Calculations on Mn2Ni4Zn3 (C2/m) with DFT-LDA yield a net magnetic moment of 0.82 μB per atom.